Simulation summary

With r²SCAN on r²SCAN+rVV10 geometries, we obtain for an O atom (bonded to C) of intact adsorbed CO2 on amorphous Al2O3 with 7.2 F atoms/nm² (adsorbed at a surface density of 0.90 × 10¹⁴ per cm²) (remark: one small patch, and a learned potential made the glass; the surface is metastable, as it has a lower form) a ground-state QTAIM charge of O of -1.04 e. Calculations on an O vacancy with added NH near the interface of SiO2 on Si0.5Ge0.5(001) strained to Si (located in Si0.5Ge0.5, interface 1 at a distance of 0.3 Å) with HSE06 (remark: one site in one model; the passivant doesn't stay bonded at the defect; its rebonding leaves an atom further out short of a bond) yield a net spin polarization N↑ − N↓ in charge state -1 of 1 μ_B and a maximum Hirshfeld spin moment on a single atom (Si), charge state -1 of 0.49 μ_B. With r²SCAN with HSE06 band edges, we obtain for gold on the gallium site (Au_Ga) in monoclinic GaAl7N8 in Cm (alloy with an ordered atomic arrangement) (remark: spin-orbit coupling matters here, and is left out; less sure for a partly filled d or f shell; a charge may not be stable; the host's gap may be too narrow) an E(2+/+) - E_VBM of 0.22 eV and an E_CBM - E(2+/+) of 5.01 eV. With PBEsol, we obtain for a kink in the close-packed steps (A and B in turn) on the (0001) surface of Co in P63/mmc (unreconstructed, from the vicinal (-1 3 -2 18) surface with kinks 6.1 Å apart and terraces 7.7 Å wide, mean of the A and B steps, mean over the Co atoms with 10 neighbours within 2.92 Å) a z − z_bulk (z along the outward normal of the vicinal surface) of 0.04 Å, a mean bond strain with respect to the bulk crystal of -0.2 %, an ε_d − E_F (occupied states only) of -2.09 eV and a local magnetic moment of 1.65 μ_B. Calculations on cubic rocksalt (B1) ZnO with sodium and indium substituting 4.17% and 4.17% of the cations, respectively (0 GPa, Zn44Na2In2O48 quasirandom supercell, single configuration) with LDA (remark: not checked against measurements) yield a unit-cell parameter a of 4.239 Å. With RPBE//rev-vdW-DF2, we obtain for the HCl* to Cl* + H* step over Al-terminated D023 ZrAl3(110) an E_a from the adsorbed reactant of 0.21 eV and a TS energy vs. gas-phase reactant of 0.17 eV. With ωB97X-D3(BJ), we obtain for the gas-phase abstraction Rh(EtCp)(cod) + OH → Rh(cyclo[CH2CH2CHCHCH2CHCHCH])(EtCp) + H2O (cod: 1,5-cyclooctadiene) a ΔS_r(T = 298 K, P = 1 bar) of 18.7 J/(mol K) and a ZPE contribution to the enthalpy of reaction of -4.3 kJ/mol. Calculations on silver on the silicon site (Ag_Si) in 3C-SiC in F-43m (3C polytype, charge -2, spin 1/2, about C3v symmetry, nucleus: C with 3 Si at 1.83 to 1.84 Å and 1 Ag at 2.16 Å, with the most spin) with DD-PBE0 on HSE06 geometries yield a ¹³C isotropic hyperfine parameter a_iso of 43.2 MHz, an axial component b of the carbon-13 hyperfine tensor (A∥ = a + 2b) of 37.2 MHz and a spin density integrated over the atom's Voronoi cell of 0.387 electrons. Calculations on the phosphorus-chlorine pair (P_Te–Cl_Te) in CdTe (Cs geometry, charge q = 0) with r2SCAN yield a P–Cd separation averaged over 4 neighbours of the defect's phosphorus atom (64-site supercell, single-k-point sampling) of 2.506 Å, a Cl–Cd separation averaged over 3 neighbours of the defect's chlorine atom (64-site supercell, single-k-point sampling) of 2.786 Å and a net integrated spin magnetization of 0 μ_B. With r²SCAN+rVV10, we obtain for a shorted capacitor of wurtzite GaN (0001) between NiO2-ended LaNiO3(001) electrodes (8 cation planes thick, cubic perovskite LaNiO3 strained to fit the film, single domain, planes counted from the interface that the polarization points away from) (remark: not checked against measurements; an electrode reconstructed; an interface reacted) a mean net Bader charge on the cations of cation layer 7 of 1.62 e and a mean net Bader charge on the cations of cation layer 8 of 1.65 e. Calculations on phosphorus on the tellurium site (P_Te) in cubic Mg3CdTe4 in P-43m (chemically ordered alloy, elemental reservoirs (Δμ_i = 0 for all species)) with rev-vdW-DF2 with HSE06 band edges (remark: not checked against measurements) yield a formation energy for E_F in the middle of the band gap of 1.17 eV and a lowest-formation-energy charge state at midgap of -1 e. Calculations on B trapped at a vacancy in Hf in P63/mmc (vacancies in equilibrium, under 1 bar each of B2H6 and H2, if no compound forms) with r2SCAN (remark: not checked against measurements; a site further from the vacancy may bind it more) yield a log₁₀ c_eq (dissolved B atoms per host atom, T = 100 °C) of -19.1, a log₁₀ c_eq (dissolved B atoms per host atom, T = 400 °C) of -8.0 and a log₁₀ c_eq (dissolved B atoms per host atom, T = 800 °C) of -2.7. Calculations on the reaction Ir(EtCp)(CO)2* + O* → Ir(EtCp)(CO)* + CO2* on Ir(111) precovered with 7.4 O per nm² (lateral cell area: 1.61 nm²) with optB88-vdW//rev-vdW-DF2 (remark: the same calculation in rev-vdW-DF2 missed its lab check on clean surfaces' barriers; the clean surface's cell may differ in width; the clean surface's value is doubtful; it binds differently on the clean surface) yield a transition-state destabilization relative to the clean surface, both energies referenced to the gas (positive = less stable) of 3.51 eV. Calculations on an ordered monolayer of the carboxylic acid C7H5F9O2 (R-COOH → RCOO* + ½ H2, R = 1H,1H,2H,2H-perfluorohexyl) on clean TiN(100) surface (packing density 2.8 molecules/nm², 1 per supercell) with rev-vdW-DF2 yield a gauche defect count of the molecular tails of 0 per cell, a number of adsorbate–surface bonds averaged over the molecules of 2 per molecule and a mean molecule–substrate oxygen–titanium bond distance of 2.08 Å. Calculations on an O atom (neighbours In at 2.09 Å (which has 5 O), In at 2.11 Å (6 O), In at 2.17 Å (6 O), In at 2.40 Å (7 O); 3.95 Å from the defect) at interstitial H (charge -1; as H on metal; nearest metals In at 1.8 Å, In at 1.9 Å, Zn at 2.2 Å, Zn at 3.5 Å and In at 3.5 Å) in amorphous ternary oxide containing indium and zinc in a mole ratio of 5 to 1 with r2SCAN (remark: not checked against measurements; a learned potential made the glass; usually not the lowest form at this charge; without the cell's charged background, about 0.2 eV higher per unit of positive charge; with the core hole its sign may differ) yield an O 1s binding energy shift without final-state effects, relative to the O average in the defect-free film of -0.57 eV and an O 1s BE shift (initial state only, same atom, defective minus pristine) of -0.37 eV. With G0W0@ωB97X-D3(BJ)//ωB97X-D3(BJ), we obtain for gaseous C2F5Cl (name: chloropentafluoroethane) (remark: not checked against measurements) an ionisation energy of occupied level 15, counted from the highest, degenerate levels grouped of 39.2 eV and an ionisation energy of occupied level 17, counted from the highest, degenerate levels grouped of 41.0 eV. Calculations on an F atom (in ClF2; bonded to Cl) of reacted ClF3 (split into ClF2 (on Hf and O) and F (on Hf)) on hydroxyl-covered monoclinic HfO2(001) with a bridging OH density of 7.6 × 10¹⁴ cm⁻² (adsorbed at a surface density of 0.95 × 10¹⁴ per cm²) with r²SCAN+rVV10 (remark: other products may be lower) yield an internuclear distance of the fluorine-chlorine bond of 1.68 Å and a height relative to the topmost heavy atom of the surface before adsorption of 1.9 Å. With RPBE//r²SCAN+rVV10, we obtain for the reaction O-H* + InMe3 → O-InMe2* + CH4 (first ligand exchange) on GaAs(110), with one OH on each top Ga and one H on each top As (1.35 nm² cell) (remark: not checked against measurements) a reactant adsorption energy (negative if bound) of 0.00 eV, an E_rxn (separated products vs. separated reactants) of -0.96 eV, a reaction energy from separated reactants to adsorbed products, before desorption of -0.89 eV and a desorption energy of the gaseous product of -0.07 eV. Calculations on a Ga atom (bonded to 4 O; 3.49 Å from the defect) at an O vacancy (charge 0; the missing O was bonded to 1 Ga and 3 Zn; nearest metals Zn at 1.5 Å, Ga at 1.6 Å, Zn at 2.0 Å, Zn at 2.7 Å and Zn at 3.5 Å) in a-InGaZnO (In:Ga:Zn = 1:3:6) with HSE06 on r²SCAN geometries (remark: such values missed their lab check; a learned potential made the glass) yield a ⁷¹Ga quadrupole coupling constant (C_Q) of 14.1 MHz. Calculations on an O atom (bonded to 4 Zn; 3.11 Å from the defect) at interstitial H (charge -1; as a hydroxyl; nearest metals Zn at 2.3 Å, Zn at 2.5 Å, Zn at 2.5 Å, Zn at 2.6 Å and Zn at 2.9 Å) in amorphous In-Ga-Zn oxide (In:Ga:Zn = 1:1:4) with LAK on r²SCAN geometries (remark: such values missed their lab check; a learned potential made the glass; metals trap two of the electrons, and in HSE06 such forms are almost never as stable as charge +1; includes a lasting rearrangement of the glass) yield a ¹⁷O quadrupole coupling constant (C_Q) of -1.84 MHz. With TASK on r²SCAN geometries, we obtain for Zn-substituted InAlP2 (P-4m2, 6.25% of In atoms replaced, dopant density 6.8×10²⁰ cm⁻³) (ordered alloy, periodically repeated neutral dopants, lattice constants fixed at the undoped r2SCAN values, no SOC) (remark: not checked against measurements) a depth of E_F below the valence-band edge for rigid undoped-host bands with the same hole count of 0.220 eV and an electronic density of states at E_F from the undoped band structure, held rigid with the same number of valence band holes of 6.5e+21 per eV per cm³. With G0W0@ωB97X-D3(BJ)//ωB97X-D3(BJ), we obtain for gaseous NbOCl3 (name: trichlorooxoniobium) (remark: not checked against measurements) an ionisation energy of occupied level 1, counted from the highest, degenerate levels grouped of 12.3 eV, an ionisation energy of occupied level 2, counted from the highest, degenerate levels grouped of 12.3 eV, an ionisation energy of occupied level 3, counted from the highest, degenerate levels grouped of 12.6 eV, an ionisation energy of occupied level 4, counted from the highest, degenerate levels grouped of 12.9 eV, an ionisation energy of occupied level 5, counted from the highest, degenerate levels grouped of 13.9 eV and an ionisation energy of occupied level 6, counted from the highest, degenerate levels grouped of 13.9 eV. With r²SCAN on r²SCAN+rVV10 geometries, we obtain for a surface Pt atom (bonded to 9 Pt, and to Ti of the adsorbate; 0.2 Å above the adsorbate-free surface's top heavy atom) beside the adsorbed product of the step Ti(NMe2)4 → Ti(NMe2)3* + NMe2* on adsorbate-free Pt (111) facet (adsorbed at a surface density of 0.94 × 10¹⁴ per cm²) (remark: the program warned about the relaxation's electronic state; the product may have lower forms) a ground-state QTAIM charge of Pt of -0.33 e and an atoms-in-molecules (AIM) charge on Pt with the core vacancy present and its charge counted of -0.23 e. Calculations on platinum on the titanium site (Pt_Ti) in rutile TiO2 (charge +1, spin 1/2, about C1 symmetry, nucleus: Pt with 6 O at 1.90 to 1.99 Å, part of the defect, 1.9 Å from the atom with the most spin) with r²SCAN on HSE06 geometries yield a spin density integrated over the atom's Voronoi cell of 0.310 electrons. With RPBE//rev-vdW-DF2, we obtain for the reaction 3 W(s) + AlH3(N(CH3)3)(g) → AlN(s) + 3 WC(s) + 6 H2(g) (remark: this method missed its lab check, putting depositions too far uphill) a ΔE_el for the reaction of -1.87 eV, a ΔG_rxn (200 °C, each gas at 1 bar) of -5.41 eV, a ΔG_rxn (300 °C, each gas at 1 bar) of -5.94 eV and a ΔG_rxn (400 °C, each gas at 1 bar) of -6.47 eV. With r2SCAN, we obtain for an O atom (bonded to 1 In, 1 Ga and 1 Zn; 2.84 Å from the defect) at an O vacancy with one H 2.7 Å away (charge -1; as H on metal; the missing O was bonded to 1 In, 1 Ga and 1 Zn; the metals nearest to the vacant site are Ga at 1.6 Å, Zn at 1.7 Å, In at 2.3 Å, Zn at 3.2 Å and Zn at 3.7 Å) in a-InGaZnO (In:Ga:Zn = 5:1:6) (remark: such values missed their lab check; a learned potential made the glass; it may ionize in a larger cell; metals trap two of the electrons, and in HSE06 such forms are almost never as stable as charge +1) a ¹⁷O quadrupole coupling constant (C_Q) of -3.72 MHz and an asymmetry η_Q of the quadrupole coupling tensor of 0.80. Calculations on an ordered monolayer of the amine C4H11N (R-NH2 → RNH2*, R = butyl) on bare NiAl(110) with r²SCAN+rVV10 on rev-vdW-DF2 geometries (remark: this kind of calculation missed its lab check) yield an energetically most favourable coverage on a per-molecule basis, of 3.46 and 4.33 of 3.46 molecules/nm². Calculations on a Si-site vacancy close to the interface of a HfO2/SiO2 bilayer on Si(001) (7.2 Å inside the Si from Si/SiO2 interface 1 (top (001) face of Si), site with 4 bonds to Si) with HSE06 (remark: one site in one model; a nearby site is lower; a lower state of another sort isn't counted; this method missed its lab check) yield a U_eff (q = +1) of 0.35 eV. With r²SCAN-D4//ωB97X-D3(BJ), we obtain for the formation of RhH(PH2)Cl(CO) from RhCl(CO) and PH3 by gas-phase oxidative addition (remark: the same calculation in ωB97M-V missed its lab check on transition metals' reaction enthalpies) a Δ_rH(298 K) of -180.9 kJ/mol. Calculations on gold on the magnesium site (Au_Mg) in MgO (charge 0, spin 1/2, about D4h symmetry, nucleus: Mg with 6 O at 2.04 to 2.11 Å, 4.24 Å from the atom with the most spin, mean of 4 alike) with r²SCAN on HSE06 geometries yield a ²⁵Mg quadrupolar coupling constant C_Q of -1.52 MHz and a spin density integrated over the atom's Voronoi cell of 0.008 electrons. Calculations on C on O's site next to Si on Zr's site in monoclinic ZrO2 in P21/c (charge +3, spin 1/2, on the O site with 3 Zr at a mean 2.09 Å, about C1 symmetry, nucleus: Zr with 7 O at 2.03 to 2.35 Å, 3.37 Å from the atom with the most spin) with PBEsol on HSE06 geometries (remark: the isotropic part is numerically unsure by about 3 MHz; the isotropic part lacks core polarization) yield an isotropic hyperfine parameter a for zirconium-91 of -6.18 MHz. With r²SCAN molecular dynamics, we obtain for the recoil ejection of Br from the surface of pristine Cu(110) after an uptake of 5.6 Br atoms nm⁻² (one trajectory with 3.989 eV imparted along the outward normal to the topmost atom, Br, held to the surface by 2 Br-Cu bonds, 0.72 nm² surface cell at 0 K) a PE gain (t = 17.16 fs) of 0.67 eV, a PE gain (t = 37.75 fs) of 1.64 eV, a PE gain (t = 62.96 fs) of 2.42 eV, a PE gain (t = 88.48 fs) of 2.88 eV and a PE gain (t = 123.79 fs) of 3.16 eV.